Computed values

| compound | system | functional | remark | result |
|---|---|---|---|---|
| cyclo[C(CHCH3)CCHCHCH] adsorbed on Ru(10-15) | - | rev-vdW-DF2 | - | shortest bond from adsorbate C to surface Ru 2.01 Å; longest C-C bond length within the adsorbate 1.51 Å |
| low-density a-InGaZnO4 (ρ = 4.75 g/cm³) | In atom (bonded to 4 O; to 5 O without the defect; 2.57 Å from the defect) at an O vacancy (charge 0; the missing O was bonded to 2 In, 1 Ga and 1 Zn; nearest metals Zn at 1.8 Å, Ga at 1.9 Å, In at 2.6 Å, In at 2.6 Å and Ga at 3.3 Å) | HSE06 on r2SCAN geometries | such values missed their lab check, which had only other elements; a learned potential made the glass | quadrupole coupling C_Q of ¹¹⁵In 407 MHz |
| isolated neutral S–Ag atom pair | head-on impact, CM-frame energies, lowest electronic state obtained | scalar-relativistic PBE0 | not checked against measurements | distance of closest approach (at 1 eV) 1.757 Å; distance of closest approach (at 3 eV) 1.669 Å; distance of closest approach (at 10 eV) 1.493 Å; distance of closest approach (at 30 eV) 1.273 Å; distance of closest approach (at 100 eV) 1.013 Å; distance of closest approach (at 300 eV) 0.793 Å |
| initially bare bixbyite In2O3(111), after replacing 6.8 O per nm² by 2 Cl each | 1.78 nm² cell | HSE06//r2SCAN+rVV10 | a rebuilt layer, which a real surface needn't reach | highest occupied level of the slab's upper half (relative to vacuum) -8.66 eV; lowest unoccupied level of the slab's upper half (relative to vacuum) -4.70 eV |
| phosphorus at the Σ5 (001) twist grain boundary in face-centered cubic iridium | 1 solute atom per 0.74 nm² | PBEsol | only its sign in r2SCAN was checked against measurements | Rice-Wang change in the work of separation per solute atom (negative if embrittling) (solute left where the cleavage finds it) -1.81 eV |
| zinc blende Al0.75Sc0.25N with La on 4.17% of the cation sites | stress-free, one quasi-random Al34Sc12La2N48 cell | r2SCAN+rVV10 | not checked against measurements | energy relative to the wurtzite phase 112.3 meV per formula unit |
| amorphous CaMgSi2O6 | reaction Mg-O + H2O → Mg-OH + H-O of one molecule with one Mg-O bond, at one 1.97 Å bond picked as typical, with the attacked Mg bonded to 6 O, and the leaving O to 1 Si, 1 Mg and 1 Ca at angles of 101° and 129° to the bond | rev-vdW-DF2 on r2SCAN+rVV10 geometries | barely checked against measurements; a learned potential made the glass; other bonds change too; probably about 0.2 eV too low, to judge by coupled cluster on molecules; the search is unsure in glasses with a metal; includes the molecule's move from another atom, where it may react more easily; the attacked bond doesn't fully break | activation barrier (from the molecule's lowest state beside the bond) 1.26 eV |
| a-Al2O3 with an OH site density of 7.2 sites/nm² | reaction [C5H9O2]* + Mo(CO)6 → [C5H9O2]Mo(CO)5* + CO at a full inhibitor layer of pivalic acid (bound by tBuCOOH + OH* → C5H9O2* + H2O; 3.6 per nm²), 1.11 nm² supercell, gas pressure 10 Pa | transition-state theory on rev-vdW-DF2//r2SCAN+rVV10 | not checked against measurements; one patch of a glass that a learned potential made; the slab has a lower form; with estimated vibrations | Arrhenius activation energy of the reaction from the adsorbed state (250 °C) 1.90 eV; log10 of the rate constant of the reaction from the adsorbed state in s⁻¹ (250 °C) -6.1; log10 of the reverse rate constant in s⁻¹ (250 °C) 9.1; log10 of the reaction probability per collision (250 °C) -20.6 |